Relaxed structures from a DFT study of InMe3 adsorbed on bare zinc-blende ZnS(110)

They can include metastable forms and reference structures, such as a clean host or a free molecule. Learned potentials proposed many of the starting structures, and made any amorphous part.

A slab (C3H9InS30Zn30), relaxed in r2SCAN+rVV10 with the first 24 atoms held:
73
Lattice="11.3905 0 0 0 10.7391 0 0 0 29" pbc="T T F"
S 1.899 3.935 5
S 5.695 3.935 5.001
S 9.492 3.935 5
S 1.899 9.304 5
S 5.695 9.304 5.001
S 9.492 9.304 5
Zn 0 5.002 5.55
Zn 3.797 5.002 5.551
Zn 7.594 5.002 5.551
Zn 0 10.371 5.551
Zn 3.797 10.371 5.551
Zn 7.594 10.371 5.551
S 0 1.351 7.039
S 3.797 1.351 7.039
S 7.594 1.351 7.039
Zn 1.899 2.704 6.959
Zn 5.695 2.704 6.959
Zn 9.492 2.704 6.959
S 0 6.721 7.039
S 3.797 6.72 7.039
S 7.594 6.72 7.039
Zn 1.899 8.074 6.959
Zn 5.695 8.073 6.959
Zn 9.492 8.074 6.959
Zn 0.001 0.006 8.94
S 1.897 4.001 8.937
S 5.696 4.007 8.931
S 9.494 4.001 8.937
Zn 0.001 5.37 8.932
Zn 3.792 5.367 8.927
Zn 7.6 5.367 8.927
S 1.895 9.378 8.928
S 5.696 9.379 8.92
S 9.497 9.378 8.927
Zn 3.795 10.733 8.939
Zn 7.597 10.732 8.938
S 0.001 1.347 10.847
S 3.794 1.326 10.836
S 7.599 1.326 10.836
Zn 5.697 2.65 10.848
S 0.001 6.732 10.815
S 3.801 6.743 10.802
S 7.592 6.744 10.802
Zn 1.91 2.69 10.901
Zn 9.483 2.69 10.9
Zn 1.902 8.1 10.907
Zn 5.696 8.121 10.906
Zn 9.491 8.1 10.907
Zn 0.002 5.022 12.295
Zn 3.735 5.053 12.287
Zn 7.659 5.054 12.286
Zn 0.001 10.36 12.338
Zn 3.781 10.475 12.534
Zn 7.613 10.475 12.535
S 5.697 4.013 12.774
S 1.891 3.94 12.868
S 9.502 3.94 12.868
S 1.89 9.284 12.875
S 5.696 9.302 12.853
S 9.503 9.283 12.875
H 3.726 1.599 13.604
H 7.678 1.6 13.602
C 3.937 1.332 14.648
C 7.463 1.327 14.644
H 4.229 0.285 14.775
H 7.162 0.281 14.764
In 5.702 2.554 15.141
H 3.023 1.519 15.21
H 8.376 1.503 15.21
H 6.596 4.846 16.328
H 4.821 4.851 16.328
C 5.707 4.237 16.491
H 5.707 3.898 17.528

A slab (C3H9InS30Zn30), relaxed in r2SCAN+rVV10 with the first 24 atoms held:
73
Lattice="11.3905 0 0 0 10.7391 0 0 0 29" pbc="T T F"
S 1.899 3.935 5
S 5.695 3.935 5.001
S 9.492 3.935 5
S 1.899 9.304 5
S 5.695 9.304 5.001
S 9.492 9.304 5
Zn 0 5.002 5.55
Zn 3.797 5.002 5.551
Zn 7.594 5.002 5.551
Zn 0 10.371 5.551
Zn 3.797 10.371 5.551
Zn 7.594 10.371 5.551
S 0 1.351 7.039
S 3.797 1.351 7.039
S 7.594 1.351 7.039
Zn 1.899 2.704 6.959
Zn 5.695 2.704 6.959
Zn 9.492 2.704 6.959
S 0 6.721 7.039
S 3.797 6.72 7.039
S 7.594 6.72 7.039
Zn 1.899 8.074 6.959
Zn 5.695 8.073 6.959
Zn 9.492 8.074 6.959
Zn 3.794 0.004 8.931
S 1.899 4.012 8.923
S 5.696 4.011 8.932
S 9.495 4.019 8.916
Zn 3.794 5.376 8.941
Zn 7.59 5.375 8.934
S 1.906 9.367 8.93
S 5.687 9.372 8.932
S 9.491 9.37 8.935
Zn 0.007 10.719 8.917
Zn 7.588 10.726 8.924
Zn 0.01 5.384 8.971
S 0.021 1.335 10.807
S 3.784 1.374 10.809
S 7.588 1.35 10.812
Zn 9.52 2.644 10.8
S 3.792 6.712 10.848
S 7.593 6.747 10.818
Zn 5.688 2.706 10.895
Zn 1.874 2.754 10.909
S 0.007 6.697 10.871
Zn 1.879 8.063 10.897
Zn 5.681 8.075 10.905
Zn 9.531 8.062 10.905
Zn 3.765 4.977 12.333
Zn 7.535 5.032 12.293
Zn 0.009 10.37 12.303
Zn 3.814 10.401 12.287
Zn 7.595 10.372 12.293
S 9.486 3.967 12.704
Zn 0.059 5.362 12.804
S 1.921 9.331 12.847
S 1.874 3.921 12.866
S 5.683 3.923 12.867
S 5.697 9.317 12.863
S 9.495 9.319 12.864
H 0.95 7.042 13.999
H 8.096 6.851 14.315
C 0.144 6.533 14.547
H 10.836 7.342 14.774
In 9.805 4.919 15.152
H 7.159 5.624 15.222
C 8.081 6.205 15.198
H 0.645 6.199 15.463
H 0.332 3.104 15.621
H 8.104 6.854 16.075
C 10.86 3.393 16.22
H 10.217 2.527 16.373
H 11.199 3.761 17.188

A slab (C3H9InS30Zn30), relaxed in r2SCAN+rVV10 with the first 24 atoms held:
73
Lattice="11.3905 0 0 0 10.7391 0 0 0 29" pbc="T T F"
S 1.899 3.935 5
S 5.695 3.935 5.001
S 9.492 3.935 5
S 1.899 9.304 5
S 5.695 9.304 5.001
S 9.492 9.304 5
Zn 0 5.002 5.55
Zn 3.797 5.002 5.551
Zn 7.594 5.002 5.551
Zn 0 10.371 5.551
Zn 3.797 10.371 5.551
Zn 7.594 10.371 5.551
S 0 1.351 7.039
S 3.797 1.351 7.039
S 7.594 1.351 7.039
Zn 1.899 2.704 6.959
Zn 5.695 2.704 6.959
Zn 9.492 2.704 6.959
S 0 6.721 7.039
S 3.797 6.72 7.039
S 7.594 6.72 7.039
Zn 1.899 8.074 6.959
Zn 5.695 8.073 6.959
Zn 9.492 8.074 6.959
Zn 3.797 0.006 8.944
Zn 11.388 0.008 8.939
S 1.894 3.992 8.942
S 5.695 4.003 8.933
S 9.495 3.997 8.936
Zn 3.787 5.358 8.921
Zn 7.603 5.36 8.922
Zn 11.389 5.369 8.933
S 1.896 9.385 8.928
S 5.693 9.382 8.918
S 9.496 9.381 8.925
Zn 7.597 10.738 8.947
S 7.6 1.306 10.849
S 11.386 1.347 10.848
S 3.788 6.742 10.785
S 7.601 6.742 10.79
S 11.375 6.737 10.814
S 3.801 1.336 10.867
Zn 1.898 2.689 10.915
Zn 5.724 2.65 10.854
Zn 9.466 2.681 10.899
Zn 1.884 8.088 10.896
Zn 5.706 8.096 10.885
Zn 9.477 8.125 10.917
Zn 11.389 5.027 12.295
Zn 3.719 5.063 12.279
Zn 7.651 5.065 12.29
Zn 3.812 10.324 12.345
Zn 11.378 10.361 12.339
Zn 7.596 10.539 12.675
S 5.685 4.038 12.767
S 1.883 3.945 12.874
S 9.497 3.946 12.858
S 5.693 9.234 12.853
S 1.889 9.29 12.868
S 9.492 9.292 12.889
H 6.455 1.189 13.609
H 8.149 1.75 14.097
C 7.205 1.3 14.397
H 3.627 1.711 14.588
H 7.271 0.459 15.082
In 5.941 2.938 15.309
C 3.959 2.101 15.554
H 7.978 4.698 15.739
H 3.223 2.829 15.891
H 6.431 5.535 15.998
C 6.985 4.613 16.181
H 3.991 1.275 16.266
H 7.097 4.489 17.259

A slab (C3H9InS30Zn30), relaxed in r2SCAN+rVV10 with the first 24 atoms held:
73
Lattice="11.3905 0 0 0 10.7391 0 0 0 29" pbc="T T F"
S 1.899 3.935 5
S 5.695 3.935 5.001
S 9.492 3.935 5
S 1.899 9.304 5
S 5.695 9.304 5.001
S 9.492 9.304 5
Zn 0 5.002 5.55
Zn 3.797 5.002 5.551
Zn 7.594 5.002 5.551
Zn 0 10.371 5.551
Zn 3.797 10.371 5.551
Zn 7.594 10.371 5.551
S 0 1.351 7.039
S 3.797 1.351 7.039
S 7.594 1.351 7.039
Zn 1.899 2.704 6.959
Zn 5.695 2.704 6.959
Zn 9.492 2.704 6.959
S 0 6.721 7.039
S 3.797 6.72 7.039
S 7.594 6.72 7.039
Zn 1.899 8.074 6.959
Zn 5.695 8.073 6.959
Zn 9.492 8.074 6.959
Zn 3.797 0 8.932
S 1.903 4.008 8.928
S 5.691 4.008 8.928
S 9.492 4.009 8.92
Zn 0.002 5.363 8.938
Zn 3.797 5.375 8.94
Zn 7.591 5.363 8.939
S 1.9 9.37 8.937
S 5.693 9.37 8.937
S 9.492 9.377 8.931
Zn 0.005 10.737 8.927
Zn 7.588 10.737 8.927
S 3.796 1.362 10.815
S 7.596 1.374 10.802
S 11.387 1.374 10.803
S 0.004 6.696 10.836
S 3.796 6.717 10.847
S 7.589 6.695 10.836
Zn 9.491 8.019 10.848
Zn 1.895 2.73 10.907
Zn 5.697 2.73 10.907
Zn 9.492 2.751 10.906
Zn 1.888 8.059 10.9
Zn 5.705 8.059 10.9
Zn 3.796 4.99 12.338
Zn 0.063 10.422 12.287
Zn 3.796 10.391 12.295
Zn 7.529 10.423 12.287
Zn 0.016 5.105 12.533
Zn 7.575 5.105 12.535
S 9.491 9.382 12.774
S 1.907 3.914 12.875
S 5.684 3.913 12.875
S 9.491 3.933 12.853
S 1.907 9.309 12.868
S 5.686 9.309 12.868
H 0.075 6.968 13.604
H 7.511 6.966 13.602
C 7.724 6.696 14.645
C 11.253 6.7 14.648
H 8.02 5.649 14.769
H 10.961 5.653 14.774
In 9.487 7.92 15.141
H 0.776 6.886 15.211
H 6.811 6.878 15.209
H 8.586 10.21 16.326
H 10.361 10.218 16.335
C 9.475 9.602 16.493
H 9.471 9.261 17.529

The free adsorbate (C3H9In), relaxed in r2SCAN+rVV10:
13
C3H9In
In 0.007 -0.001 0.007
C 1.881 -0.941 -0.551
H 2.722 -0.527 0.003
H 2.061 -0.783 -1.617
H 1.837 -2.017 -0.382
C -1.872 -0.905 -0.589
H -1.753 -1.961 -0.828
H -2.25 -0.396 -1.479
H -2.623 -0.798 0.195
C -0.001 1.844 1.148
H -0.037 1.605 2.213
H 0.902 2.427 0.967
H -0.874 2.452 0.912
